Computed values

We ran r2SCAN with half a core hole on the O atom (of those within 4 Å) whose 1s level changes most at an O vacancy (charge +2) in amorphous Ga-Zn-O with Ga:Zn = 1:5 (remark: such values missed their lab check; a learned potential made the glass; some sites include a lasting rearrangement of the glass) and found that its shift of the onset of the O K-edge absorption (relative to the same atom without the defect, highest of 29 sites) is 0.36 eV, its scatter (1σ) of the shift of the onset of the O K-edge absorption (over 29 sites) is 0.34 eV, its shift of the onset of the O K-edge absorption (relative to the same atom without the defect, mean over the 5 sites where it's bonded to 1 Ga and 2 Zn) is -0.33 eV, its shift of the onset of the O K-edge absorption (relative to the same atom without the defect, mean over the 12 sites where it's bonded to 1 Ga and 3 Zn) is -0.29 eV, its shift of the onset of the O K-edge absorption (relative to the same atom without the defect, mean over the 3 sites where it's bonded to 3 Zn) is -0.43 eV and its shift of the onset of the O K-edge absorption (relative to the same atom without the defect, mean over the 7 sites where it's bonded to 4 Zn) is -0.05 eV.
We ran LAK with a full core hole on r2SCAN geometries on an O atom (neighbours Ga at 1.83 Å (which has 4 O), Zn at 1.90 Å (3 O), In at 2.10 Å (5 O); 2.88 Å from the defect) at an O vacancy (charge +2; the missing O was bonded to 2 Ga and 1 Zn; nearest metals Ga at 2.5 Å, Ga at 2.9 Å, Zn at 3.0 Å, Ga at 3.6 Å and In at 3.8 Å) in low-density amorphous InGaZnO4 (4.75 g/cm³) (remark: such values missed their lab check; a learned potential made the glass) and found that its shift of the onset of the O K-edge absorption (relative to the same atom without the defect) is 0.46 eV and its shift of the centroid of the O K-edge absorption (relative to the same atom without the defect) is -0.04 eV.
When an O atom (neighbours Ga at 1.83 Å (which has 4 O), Ga at 1.88 Å (4 O), Ga at 1.92 Å (5 O); 2.4 Å from the defect) at an O vacancy (charge 0; the missing O was bonded to 2 In and 2 Ga; nearest metals In at 1.9 Å, Ga at 2.2 Å, In at 2.3 Å, Ga at 2.4 Å and In at 2.9 Å) in a-In–Ga–Zn–O with cation ratio In:Ga:Zn = 3:2:1 is calculated with r2SCAN with half a core hole (remark: such values missed their lab check; a learned potential made the glass), the shift of the onset of the O K-edge absorption (relative to the same atom without the defect) is -0.24 eV and the shift of the centroid of the O K-edge absorption (relative to the same atom without the defect) is -0.15 eV.
We ran LAK with a full core hole on r2SCAN geometries on an O atom (neighbours In at 2.17 Å (which has 6 O), In at 2.19 Å (5 O), In at 2.25 Å (5 O), In at 2.41 Å (6 O); 1.79 Å from the defect) at an O vacancy (charge +2; the missing O was bonded to 4 In; nearest metals In at 2.1 Å, In at 2.2 Å, In at 2.3 Å, In at 2.3 Å and In at 3.4 Å) in amorphous In-Zn-O with In:Zn = 5:1 (remark: such values missed their lab check; a learned potential made the glass; includes a lasting rearrangement of the glass) and found that its shift of the onset of the O K-edge absorption (relative to the same atom without the defect) is 0.18 eV and its shift of the centroid of the O K-edge absorption (relative to the same atom without the defect) is -0.54 eV.
We ran r2SCAN with a full core hole on an O atom (neighbours Ga at 1.83 Å (which has 4 O), Zn at 1.90 Å (3 O), Zn at 2.01 Å (4 O); 2.82 Å from the defect) at an O vacancy (charge 0; the missing O was bonded to 1 Ga and 3 Zn; nearest metals Zn at 1.5 Å, Ga at 1.7 Å, Zn at 2.0 Å, Zn at 3.1 Å and Zn at 3.2 Å) in amorphous Ga-Zn oxide (Ga:Zn = 1:2) (remark: such values missed their lab check; a learned potential made the glass) and found that its shift of the onset of the O K-edge absorption (relative to the same atom without the defect) is -1.02 eV and its shift of the centroid of the O K-edge absorption (relative to the same atom without the defect) is -0.02 eV.
We ran LAK with a full core hole on r2SCAN geometries on an O atom (of a hydroxyl; neighbours In at 2.14 Å (which has 5 O), In at 2.28 Å (5 O), In at 2.34 Å (6 O); H at 1.027 Å; 1.03 Å from the defect) at interstitial H (charge +1; as a hydroxyl; nearest metals In at 2.6 Å, In at 2.7 Å, In at 2.7 Å, In at 2.9 Å and In at 2.9 Å) in amorphous In2O3 (a-In2O3) (remark: such values missed their lab check; a learned potential made the glass) and found that its shift of the onset of the O K-edge absorption (relative to the same atom without the defect) is 1.76 eV and its shift of the centroid of the O K-edge absorption (relative to the same atom without the defect) is 1.01 eV.
When an O atom (of a hydroxyl; neighbours Zn at 2.06 Å (which has 5 O), Zn at 2.14 Å (6 O), In at 2.18 Å (6 O); H at 0.972 Å; 0.97 Å from the defect) at interstitial H (charge +1; as a hydroxyl; nearest metals Zn at 2.5 Å, Zn at 2.5 Å, Zn at 2.5 Å, In at 2.7 Å and In at 2.8 Å) in amorphous In-Zn-O with In:Zn = 1:1 is calculated with r2SCAN with a full core hole (remark: such values missed their lab check; a learned potential made the glass; includes a lasting rearrangement of the glass), the shift of the onset of the O K-edge absorption (relative to the same atom without the defect) is 1.53 eV and the shift of the centroid of the O K-edge absorption (relative to the same atom without the defect) is 0.86 eV.